First-principles data

otherwise H-passivated Ge(001)-2×1 surface, reaction GeH3Cl(g) → GeH3* + Cl* (dissociative adsorption) at the two atoms of one dimer (bare Ge and bare Ge), A = 2.56 nm² per surface cell by HSE06-D3(BJ)//r²SCAN+rVV10 (remark: not checked against measurements) -> ΔE_ads before reaction (negative if bound) -0.76 eV, energy of reaction, from isolated reactants to product -2.15 eV
hydroxylated α-cristobalite SiO2(101) (4.9 OH/nm², single silanols), etch step (*O)SiF3 + FNO(g) → *ONO + SiF4(g) (FNO breaking the last Si-O back bond; once the site has reacted with 2 HF), simulation cell of 1.63 nm² by RPBE//r²SCAN+rVV10 (remark: not checked against measurements) -> energy of adsorption before reaction (negative = favourable) -0.07 eV, net energy change from isolated reactants to isolated products -0.21 eV, energy of the adsorbed products relative to the separated reactants 0.12 eV, desorption energy of the gas-phase product -0.33 eV
clean Si(111)-2×2 with adatoms, reaction Sb(CH3)3(g) → Sb(CH3)2* + CH3* (dissociative adsorption; Sb(CH3)2 goes to the Si rest atom and CH3 to the Si adatom) at an adatom and the nearest rest atom (bare Si and bare Si), 1.54 nm² cell by HSE06-D3(BJ)//r²SCAN+rVV10 (remark: not checked against measurements; the path was followed in a higher electronic state; the surface has already gained unpaired spins) -> ΔE_ads before reaction (negative if bound) -1.49 eV